Calculated properties

Task: estimate the HSE06 on r2SCAN geometries result for an In atom (bonded to 5 O; 3.90 Å from the defect) at interstitial H (charge +1; as a hydroxyl; nearest metals Zn at 2.4 Å, In at 2.5 Å, Zn at 2.6 Å, Ga at 3.3 Å and Ga at 3.7 Å) in low-density amorphous InGaZnO4 (4.75 g/cm³) (remark: such values missed their lab check, which had only other elements; a learned potential made the glass).
Answer: C_Q(¹¹⁵In) 406 MHz